WMoSeTe₃ (space group Pm), free-standing 2D crystal, 1 layer | r2SCAN+rVV10 (remark: doubtful: it includes the strain energy of another functional's geometry) | formation enthalpy -0.2 eV/atom
ScCoSn (space group Fmmm) | revPBE (remark: doubtful: it includes the strain energy of another functional's geometry) | formation enthalpy -0.2 eV/atom
Bi₃SbSe₃Te₃ (space group Pm) | PBE+D3 (remark: doubtful: it includes the strain energy of another functional's geometry) | formation enthalpy -0.3 eV/atom
Ni₂GeSi (space group Pmm2) | PBE (remark: doubtful: it includes the strain energy of another functional's geometry) | formation enthalpy -0.3 eV/atom
In₂Ga₄AlAuSb₈ (space group Cm) | PBEsol (remark: doubtful: it includes the strain energy of another functional's geometry) | formation enthalpy 0.0 eV/atom
In₂GaSc₂AlN₆ (space group Cm) | PET-OMAD-S (machine-learned potential) | formation enthalpy -0.9 eV/atom
BaSrAl7Ga (space group Cm) | r²SCAN (remark: doubtful: it includes the strain energy of another functional's geometry) | formation enthalpy -0.3 eV/atom
Ge₃SnSi₂N₈ (space group Pm) | r²SCAN | formation enthalpy -0.4 eV/atom